[optB88-vdW//r²SCAN+rVV10] bare Cu(111) surface, reaction Ru(tmm)(CO)3 → Ru(CO)3* + tmm* (Ru(tmm)(CO)3 = tricarbonyl(trimethylenemethane)ruthenium) at a full inhibitor layer of butanoic acid (bound by nPrCOOH → C4H7O2* + ½ H2; 6.1 per nm²), 1.48 nm² cell (remark: not checked against measurements; a surface atom is drawn up, over an unknown barrier; from a constrained structure, not a true saddle; its electronic state is in doubt; the inhibitors move aside, over an unknown barrier): apparent activation energy relative to the separated reactants = 2.90 eV, activation barrier relative to the adsorbed state = 3.44 eV, increase in TS energy caused by the inhibitor, relative to the uninhibited surface, each at its best site = 3.01 eV
[r²SCAN+rVV10] a-Al2O3 at 7.2 OH nm⁻² with surface-bound O-Ru(EtCp)* from the Ru(EtCp)(pyrrolyl) + O-H* ligand-exchange step with pyrrole elimination, reaction Ru(EtCp)* + H2 → RuH* + EtCpH, 1.11 nm² cell (remark: not checked against measurements; from a constrained structure, not a true saddle; one patch of a glass that a learned potential made; the precursor's own reaction is doubtful; the reference surface relaxed to a lower form; the slab has a lower form): activation barrier relative to the adsorbed state = 0.89 eV, apparent activation energy relative to the separated reactants = 0.59 eV
[transition-state theory on optB88-vdW//r²SCAN+rVV10] clean TiN(100), reaction RuCpEt(CO)2 → Ru(C5H5)(CO)2* + Et* (RuCpEt(CO)2 = dicarbonyl(cyclopentadienyl)(ethyl)ruthenium) at a full inhibitor layer of butanethiol (bound by BuSH → C4H9S* + ½ H2; 5.6 per nm²), less one molecule per cell,, 1.78 nm² cell, gas at 10 Pa (remark: not checked against measurements; from a constrained structure, not a true saddle; its electronic state is in doubt; the inhibitors move aside, over an unknown barrier; the reference layer relaxed to a lower form; with estimated vibrations): base-10 logarithm of the unimolecular rate constant from the adsorbed state in s⁻¹ at 250 °C = -23.8
[ωB97M-V//r²SCAN+rVV10] methylated amorphous SiO2 (a model of SiOCH), with 2.8 Si-CH3 and 1.4 OH per nm², carrying the product of O-H* + Mo(C6H6)2 → O-Mo(C6H6)(C6H6·H)*, reaction Mo(C6H6)(C6H6·H)* + H2 → Mo(C6H6·H)(H2)* + C6H6 (with the co-reactant's H-H bond parted), 1.45 nm² cell (remark: not checked against measurements; a lower path may exist; one patch of a glass that a learned potential made; the slab may have a lower form): activation barrier relative to the adsorbed state = 0.92 eV, apparent activation energy relative to the separated reactants = 0.84 eV